With detailed balance with unit sticking on rev-vdW-DF2, we obtain for N₂ adsorbed on Al/Cu-terminated η2-CuAl(001) (axes b < c < a) (remark: this method missed its lab check on binding energies) a log10 of the rate constant for desorption in s⁻¹ at 200 °C of 13.0, a log10 of the rate constant for desorption in s⁻¹ at 300 °C of 13.3 and a log10 of the rate constant for desorption in s⁻¹ at 400 °C of 13.4.
Calculations on Al(CH3)2Cp adsorbed on Al-terminated Ni2Al3(10-11) with detailed balance with unit sticking on rev-vdW-DF2 (remark: this method missed its lab check on binding energies; an adsorbate's ring lies on the surface, and has nearly left its metal) yield a log10 of the rate constant for desorption in s⁻¹ at 200 °C of 0.0, a log10 of the rate constant for desorption in s⁻¹ at 300 °C of 3.6 and a log10 of the rate constant for desorption in s⁻¹ at 400 °C of 6.0.
Calculations on HCHO adsorbed on Rh(100) with detailed balance with unit sticking on RPBE//rev-vdW-DF2 (remark: the same calculation in rev-vdW-DF2 missed its lab check on binding energies) yield a log10 of the rate constant for desorption in s⁻¹ at 200 °C of 10.9, a log10 of the rate constant for desorption in s⁻¹ at 300 °C of 12.0 and a log10 of the rate constant for desorption in s⁻¹ at 400 °C of 12.7.
With detailed balance with unit sticking on rev-vdW-DF2, we obtain for AlF(N(CH₃)₂)2 adsorbed on the Al-terminated (110) surface of D0₂₃ ZrAl₃ (remark: this method missed its lab check on binding energies) a log10 of the rate constant for desorption in s⁻¹ at 200 °C of -12.4, a log10 of the rate constant for desorption in s⁻¹ at 300 °C of -6.8 and a log10 of the rate constant for desorption in s⁻¹ at 400 °C of -2.9.
Calculations on SiHI3 adsorbed on Si-terminated HfSi(210) (axes b < c < a) with detailed balance with unit sticking on RPBE//rev-vdW-DF2 (remark: the same calculation in rev-vdW-DF2 missed its lab check on binding energies; an adsorbate has partly split; some starts fell apart, so it may be short-lived) yield a log10 of the rate constant for desorption in s⁻¹ at 200 °C of 7.6, a log10 of the rate constant for desorption in s⁻¹ at 300 °C of 9.2 and a log10 of the rate constant for desorption in s⁻¹ at 400 °C of 10.3.
Calculations on SiCl₃CH₃ adsorbed on the (010) surface of NiSi with mixed Ni/Si termination (lattice parameters b < a < c) with detailed balance with unit sticking on r2SCAN+rVV10//rev-vdW-DF2 (remark: the same calculation in rev-vdW-DF2 missed its lab check on binding energies) yield a log10 of the rate constant for desorption in s⁻¹ at 200 °C of 11.4, a log10 of the rate constant for desorption in s⁻¹ at 300 °C of 12.1 and a log10 of the rate constant for desorption in s⁻¹ at 400 °C of 12.6.
Calculations on the Ti(N(CH₃)₂)2Cl₂ adsorbate on the Si/Ti-terminated Ti₅Si₃ (0001) surface with detailed balance with unit sticking on rev-vdW-DF2 (remark: this method missed its lab check on binding energies) yield a log10 of the rate constant for desorption in s⁻¹ at 200 °C of -14.3, a log10 of the rate constant for desorption in s⁻¹ at 300 °C of -8.2 and a log10 of the rate constant for desorption in s⁻¹ at 400 °C of -3.9.
Calculations on Al(Me-amd)(C2H5)2 adsorbed on Al/Cu-terminated θ-CuAl2(101) (Me-amd: N,N'-dimethylacetamidinate) with detailed balance with unit sticking on r2SCAN+rVV10//rev-vdW-DF2 (remark: the same calculation in rev-vdW-DF2 missed its lab check on binding energies) yield a log10 of the rate constant for desorption in s⁻¹ at 200 °C of 2.6, a log10 of the rate constant for desorption in s⁻¹ at 300 °C of 5.6 and a log10 of the rate constant for desorption in s⁻¹ at 400 °C of 7.6.
With detailed balance with unit sticking on optB88-vdW//rev-vdW-DF2, we obtain for adsorbed CF₄ on Ir(100) (remark: the same calculation in rev-vdW-DF2 missed its lab check on binding energies) a log10 of the rate constant for desorption in s⁻¹ at 200 °C of 12.7, a log10 of the rate constant for desorption in s⁻¹ at 300 °C of 12.9 and a log10 of the rate constant for desorption in s⁻¹ at 400 °C of 13.0.
With detailed balance with unit sticking on r2SCAN+rVV10//rev-vdW-DF2, we obtain for HF on Co/Si-terminated CoSi₂(110) (remark: the same calculation in rev-vdW-DF2 missed its lab check on binding energies) a log10 of the rate constant for desorption in s⁻¹ at 200 °C of 11.0, a log10 of the rate constant for desorption in s⁻¹ at 300 °C of 11.4 and a log10 of the rate constant for desorption in s⁻¹ at 400 °C of 11.7.
With detailed balance with unit sticking on rev-vdW-DF2, we obtain for Si₂Cl₆/MoSi₂(110) (tetragonal phase, Mo/Si-terminated) (remark: this method missed its lab check on binding energies) a log10 of the rate constant for desorption in s⁻¹ at 200 °C of -4.3, a log10 of the rate constant for desorption in s⁻¹ at 300 °C of -0.5 and a log10 of the rate constant for desorption in s⁻¹ at 400 °C of 2.0.
Calculations on Al(CH₃CH(CH₂)CH₃)F₂/RuAl(110) (Al/Ru-terminated) with detailed balance with unit sticking on RPBE//rev-vdW-DF2 (remark: the same calculation in rev-vdW-DF2 missed its lab check on binding energies) yield a log10 of the rate constant for desorption in s⁻¹ at 200 °C of 11.2, a log10 of the rate constant for desorption in s⁻¹ at 300 °C of 12.3 and a log10 of the rate constant for desorption in s⁻¹ at 400 °C of 13.1.
Calculations on Hf/N-terminated HfN(100) with adsorbed cyclo-C(CH₃)CH₂CH₂CH₂CH with detailed balance with unit sticking on rev-vdW-DF2 (remark: this method missed its lab check on binding energies) yield a log10 of the rate constant for desorption in s⁻¹ at 200 °C of 6.9, a log10 of the rate constant for desorption in s⁻¹ at 300 °C of 8.9 and a log10 of the rate constant for desorption in s⁻¹ at 400 °C of 10.2.
Calculations on Al(C₂H₅)₂I on Al-terminated Al₃Ta(110) with detailed balance with unit sticking on rev-vdW-DF2 (remark: this method missed its lab check on binding energies; some starts fell apart, so it may be short-lived) yield a log10 of the rate constant for desorption in s⁻¹ at 200 °C of -0.3 and a log10 of the rate constant for desorption in s⁻¹ at 300 °C of 2.9.
Calculations on adsorbed PtF₂ on Pt(111) with detailed balance with unit sticking on RPBE//rev-vdW-DF2 (remark: the same calculation in rev-vdW-DF2 missed its lab check on binding energies) yield a log10 of the rate constant for desorption in s⁻¹ at 200 °C of -0.2, a log10 of the rate constant for desorption in s⁻¹ at 300 °C of 2.7 and a log10 of the rate constant for desorption in s⁻¹ at 400 °C of 4.7.
With detailed balance with unit sticking on r2SCAN+rVV10//rev-vdW-DF2, we obtain for MoOBr₄ on Si-terminated Mo₅Si₃(110) (remark: the same calculation in rev-vdW-DF2 missed its lab check on binding energies) a log10 of the rate constant for desorption in s⁻¹ at 200 °C of -25.7, a log10 of the rate constant for desorption in s⁻¹ at 300 °C of -18.0 and a log10 of the rate constant for desorption in s⁻¹ at 400 °C of -12.7.
With detailed balance with unit sticking on RPBE//rev-vdW-DF2, we obtain for NO adsorbed on Si/Ti-terminated C54-TiSi2(131) (axes a < b < c) (remark: the same calculation in rev-vdW-DF2 missed its lab check on binding energies) a log10 of the rate constant for desorption in s⁻¹ at 200 °C of -13.5, a log10 of the rate constant for desorption in s⁻¹ at 300 °C of -8.1 and a log10 of the rate constant for desorption in s⁻¹ at 400 °C of -4.4.
Calculations on CO₂ on Al-terminated NiAl(100) with detailed balance with unit sticking on optB88-vdW//rev-vdW-DF2 (remark: the same calculation in rev-vdW-DF2 missed its lab check on binding energies) yield a log10 of the rate constant for desorption in s⁻¹ at 200 °C of -6.8, a log10 of the rate constant for desorption in s⁻¹ at 300 °C of -2.8 and a log10 of the rate constant for desorption in s⁻¹ at 400 °C of 0.1.